DFT results

| Compound | Space group | System | Theory | Result |
|---|---|---|---|---|
| Mg2NiHg | Fm-3m, #225 | - | HSE06 | formation enthalpy -0.15 eV per atom |
| Hf3Ta2N6 | P-3m1 | (0001) surface | r2SCAN | work function Φ 4.98 eV |
| LaTiO2N | I212121 | - | r2SCAN | magnetic moment per atom 0.00 Bohr magnetons per atom |
| HfBi | P4/nmm | (001) surface | r2SCAN | γ_surf 0.05 J/m² |